DFT results

compound & case & theory & remark & result \\
\hline
4H-SiC & Be at an interstitial site, in the lowest-energy configuration along its migration path & r2SCAN & not checked against measurements & lowest principal value of the force dipole tensor at defect charge q = +2, Fermi level at the top of the valence band (positive when it dilates the crystal) -1.5 eV; elastic dipole P_mid (intermediate eigenvalue, positive for outward expansion of the crystal), charge +2, E_F = VBM 7.6 eV; maximum eigenvalue of the elastic dipole tensor P_ij for q = +2 and E_F = E_VBM (positive = expansive) 7.6 eV \\
monoclinic HfO2 & F at an interstitial site neighboring Ti replacing Hf, ground-state configuration in each charge state & r2SCAN & not checked against measurements & lowest principal value of the force dipole tensor at defect charge q = -1, Fermi level at the top of the valence band (positive when it dilates the crystal) -5.7 eV; elastic dipole P_mid (intermediate eigenvalue, positive for outward expansion of the crystal), charge -1, E_F = VBM -2.6 eV; maximum eigenvalue of the elastic dipole tensor P_ij for q = -1 and E_F = E_VBM (positive = expansive) 1.2 eV \\